tantalum pentoxide (Ta₂O₅) (Pmmn, no. 59), (010) slab, 6.5 Å thick | HSE06@PBE | VBM depth below vacuum: 6.8 eV
AgNiAu2Sn2 (Cmcm) | PET-OMat-S (machine-learned potential) | incompressibility: 68 GPa
InAl₃Sb₂As₂ (C2, no. 5), S_Sb, on 1 of 8 sublattice sites | HSE06+D4 | theoretical largest gap near E_F: 1.099 eV | theoretical gap between the highest occupied and lowest unoccupied levels: 0.000 eV
Y₃SeS₂ (Immm, no. 71) | DFT (PBEsol) | mean nearest-neighbour (NN) distance of selenium for a coordination number of 6: 2.829 Å
NiBi₂ (C2/m, no. 12), (001) slab, 16.4 Å thick | DFT (PBE) | theoretical band gap E_g: 0.0 eV
HgMnO₃ (Pm3̄m, no. 221) | r2SCAN meta-GGA | cell volume per atom: 11 A^3/atom
indium nitride (InN), (112̄0) slab, 7.1 Å thick | DFT (PBEsol) | VBM depth below vacuum: 5.4 eV
corundum-type titanium(III) oxide (R3̄c, no. 167) | r2SCAN+rVV10 (remark: doubtful: it includes the strain energy of another functional's geometry) | formation enthalpy: -3.3 eV/atom [observed: formation enthalpy -1521 kJ/mol (trigonal, 298 K)]
HfZr3N4 (P-1), C substituting for N (site 5 of 5), 1 in 16 | SevenNet-l3i5 (machine-learned potential) | ΔE_sub: 1.3 eV
IrSbS (Pmn21) | DFT-LDA | theoretical band gap E_g: 0.5 eV
InGaAlN3 (P21) | PET-OMat-S+D3(BJ) (machine-learned potential) | cell volume per atom: 12 A^3/atom
AlGa₂P₃O₁₂ (C2, no. 5) | SevenNet-0 (machine-learned potential) | S-wave velocity of the polycrystalline material: 3.053 km/s | elastic-constant Debye temperature T_D: 418.0 K
trigonal Se (P3221) | revPBE+D3(BJ) | theoretical largest gap near E_F: 0.457 eV | theoretical gap between the highest occupied and lowest unoccupied levels: 0.457 eV [observed: band gap 1.8 eV (grey (trigonal))]
O1-cobalt dioxide (P3̄m1, no. 164), two-dimensional structure, 2-layer slab | rev-vdW-DF2 | energy of cleavage: 0.4 J/m²
YMnAl (P4/nmm, no. 129), (100) slab, 6.3 Å thick | r2SCAN meta-GGA (remark: doubtful: it includes the strain energy of another functional's geometry) | surface energy σ: 1.4 J/m²
germanium diselenide (GeSe₂), In_Ge in a sheet, on 1 of 12 sublattice sites | DFT (PBEsol) | unit cell dimension a: 3.580 Å | out-of-plane distance between the outermost atoms: 3.096 Å | doped-site bond distance d_avg, averaged over the 6 nearest neighbours: 2.709 Å | relative change in area per atom: 0.565 %
YLuAl₂O₆ (R32, no. 155) | SCAN | formation enthalpy: -3.7 eV/atom
ScAlSTe₂, two-dimensional structure | DFT (PBE) | unit cell dimension a: 3.862 Å | average nearest-neighbor distance: 2.686 Å | out-of-plane distance between the outermost atoms: 6.657 Å | mean nearest-neighbour (NN) distance of scandium for a coordination number of 6: 2.904 Å
silver sulfide (Ag₂S) (Cmcm, no. 63), Br_S, biaxial ε_∥ = -2.4% on (001), doping level 1/8 | PBE+D3(BJ) | theoretical largest gap near E_F: 0.500 eV | theoretical gap between the highest occupied and lowest unoccupied levels: 0.000 eV [observed: undoped Ag2S (α): band gap 1.0 eV (approximate)]
In₂Al₂Se₃Te₃, Te_Se⁰ (next to 1 Al and 2 In) in a sheet, periodic cell with 20 atoms | DFT (PBEsol) (remark: doubtful) | VBM depth below vacuum: 5.3 eV
HZO (HfZrO₄) (Pmmn, no. 59), (100) slab, 7.2 Å thick | DFT (PBEsol) (remark: doubtful: it includes the strain energy of another functional's geometry) | surface energy σ: 1.2 J/m²
GST124 (GeSb₂Te₄) (R3m, no. 160) | rev-vdW-DF2 | cell volume per atom: 31 A^3/atom
Zr4CrN5 (Immm), (010) surface, 4.5 Å film | DFT (PBEsol) | net magnetization: 0.2 μB/atom
HfZr₂N₃ (P3̄m1, no. 164), (101̄0) slab, 5.5 Å thick | DFT (PBEsol) | surface energy σ: 2.9 J/m²
Hg3Zn2CdS3Se3 (P31m), (10-10) surface, 18.5 Å film | r2SCAN+rVV10 | VBM depth below vacuum: 5.8 eV
hafnium silicon selenide (HfSiSe) (P4/nmm, no. 129), (100) slab, 5.4 Å thick | revTPSS (remark: doubtful: it includes the strain energy of another functional's geometry) | surface energy σ: 1.9 J/m²
chalcopyrite LiInTe2 (I-42d), (110) surface, 9.2 Å film | DFT (PBE) | average nearest-neighbor distance: 2.748 Å | separation of the film's two opposite outermost atomic planes: 7.667 Å | shortest interatomic contact: 2.677 Å
hafnium trisulfide (HfS₃) (P2₁/m, no. 11), two-dimensional structure, 1-layer slab | PBE+D3(BJ) | effective mass of electrons: 0.42 m_0
Ga₃As₂P (I4̄m2, no. 119), (100) slab, 6.0 Å thick | DFT (PBEsol) (remark: doubtful: it includes the strain energy of another functional's geometry) | surface energy σ: 0.8 J/m²
Ti4Ni4Si3Ge (P-43m) | DFT (PBEsol) | polycrystalline longitudinal sound velocity: 7.220 km/s | S-wave velocity of the polycrystalline material: 4.140 km/s | elastic-constant Debye temperature T_D: 566.4 K
WMo₃ (Cmmm, no. 65), (010) slab, 8.9 Å thick | DFT (PBEsol) (remark: doubtful: it includes the strain energy of another functional's geometry) | surface energy σ: 3.3 J/m²
V2Al5 (P4/mbm), (100) surface, 4.5 Å film | DFT (PBEsol) | electronic DOS in a window of about ±0.2 eV centered on the Fermi energy: 1.406 states/eV per atom